First-principles data

DFT (PBEsol) predicts that FeBi<sub>2</sub> (I4/mcm) (ferromagnetic alignment) has an a-axis lattice constant of 6.885 Å, a unit-cell parameter c of 5.614 Å, a density of 11.82 g cm⁻³ and a mean NN distance of 2.889 Å.
DFT (r2SCAN) predicts that HfPdAg (I4mm) (uniaxial strain ∥ [110]: +0.5%) has an a-axis lattice constant of 3.473 Å, a unit-cell parameter c of 8.723 Å, a density of 12.40 g cm⁻³, a mean NN distance of 2.803 Å, a minimum first-shell distance around Pd of 2.787 Å and a maximum distance from Pd to its first-shell neighbors of 3.031 Å.
DFT (r2SCAN) gives CaAuAs (P-6m2) (+2.4% uniaxial strain along [1-100]) an a-axis lattice constant of 4.425 Å, a unit-cell parameter c of 4.143 Å, a density of 7.519 g cm⁻³, a mean NN distance of 2.761 Å, a minimum first-shell distance around Au of 2.526 Å and a maximum distance from Au to its first-shell neighbors of 2.535 Å.
DFT (r2SCAN) gives TiMoCo<sub>6</sub> (P-6m2) (-1% isotropic strain within the (0001) plane) an a-axis lattice constant of 4.988 Å, a unit-cell parameter c of 4.080 Å, a density of 9.397 g cm⁻³, a mean NN distance of 2.421 Å, a minimum first-shell distance around Mo of 2.495 Å and a maximum distance from Mo to its first-shell neighbors of 2.525 Å.